Computed values

Mg₂La₃Ga₉ in C2/m, neutral Mg on the Ga site (3-fold site), 28-site supercell; r2SCAN; mean outward shift of the defect site's first shell of neighbours: 0.083 Å; largest shift of a host atom: 0.302 Å
(112̄0) Pb₂CdSnSe₄ surface in R3m, 6.3-Å-thick slab; HSE12; ionization potential: 5.00 eV
Y₂MnGa₃ in P6₃/mmc; HSE06; bulk modulus: 73 GPa
(100) SrAuZn₃ surface in I4mm, 4.3-Å-thick slab; r2SCAN+SOC; computed band gap: 0.00 eV
(010) Zr₆IrCu₅ surface in Cmmm, 13.6-Å-thick slab; PBEsol; density of states within about 0.2 eV of the Fermi level: 0.979 states/eV per atom
(112̄0) MoRu₇ surface in P6̄m2, 4.1-Å-thick slab; r2SCAN+SOC; work function: 4.32 eV
NiAlNO in P4/nmm; HSE06; density of states within about 0.2 eV of the Fermi level: 0.208 states/eV per atom
Ta₃B₄ in Immm, Re substitutional on Ta (7-fold site), on 1 of 15 sublattice sites; PBEsol; substitution energy: 1.54 eV
Pd₄Ni₂Ge₂Si in Amm2, neutral Pd on the Si site, 36-site supercell; r2SCAN+rVV10; density of states within about 0.4 eV of the Fermi level: 0.425 states/eV per atom
CdCuBi₄S₈ in C2/m; PBEsol+DMFT; largest lasting moment of a d shell in the paramagnet: 0.085 μB; largest instantaneous moment of a d shell: 0.463 μB; mass enhancement of the quasiparticles: 1.032
(110) L21 GdCu₂In surface, 4.6-Å-thick slab; HSE06; net moment: 1.89 μB per atom
TiTa2Nb6 in C2/m, (001) surface, 15.1 Å film; PBEsol; surface energy: 2.76 J/m²
HfSiO4 in I41/amd, Zn substituting for Si, 1 in 8; HSE06; computed widest gap near the Fermi level: 6.167 eV; computed gap between filled and empty levels: 0.765 eV; net spin moment of the cell: 2 μB; largest spin moment on one atom: 0.357 μB [experiment: undoped HfSiO4 (amorphous): band gap 6.0 eV]
GeSi6C in Amm2, neutral Si vacancy (next to 1 C), 64-atom cell, from the pure elements; LDA (remark: doubtful: it includes the strain energy of another functional's geometry); defect formation energy: 2.30 eV
Ca₄Pt₃ in R3̄m; r2SCAN; lattice constant a: 4.900 Å; lattice constant c: 24.00 Å
(101̄0) Au₅Cu surface in P6̄2m, 12.7-Å-thick slab; HSE06 (remark: doubtful: it includes the strain energy of another functional's geometry); surface energy: 1.02 J/m²
Ir₃Ni₄ in I4/mmm, Ru substitutional on Ir (next to 8 Ir and 4 Ni), on 1 of 15 sublattice sites; r2SCAN+rVV10; density of states within about 0.4 eV of the Fermi level: 1.399 states/eV per atom
Mg₂Cu₃Ga in P6₃/mmc; optB86b-vdW (remark: doubtful); density of states within about 0.4 eV of the Fermi level: 0.257 states/eV per atom
InAs in P42/mnm, (001) surface, 8.6 Å film; PBEsol; ionization potential: 5.09 eV [experiment: InAs (F-43m): ionisation energy 5.42 eV]
Hf₂Pd in Fd3̄m, neutral Pd self-interstitial, 24-site supercell; PBEsol; density of states within about 0.4 eV of the Fermi level: 1.015 states/eV per atom
(001) Y₂HfO₅ surface in Cmcm, 16.1-Å-thick slab; HSE06@PBE; computed smallest direct gap: 4.647 eV
YSc4InN6 in P3m1, neutral In-on-Sc antisite (site 4 of 4), 36-atom cell, from the pure elements; r2SCAN+D3(BJ)-ATM; defect formation energy: 4.65 eV
SrOs₂O₆ in P3̄1m; PBEsol; lowest optical phonon at the zone centre (negative if imaginary): 103.4 cm⁻¹
Sr2Zr3O8 in C2/m, (110) surface, 16.9 Å film; HISS; ionization potential: 7.18 eV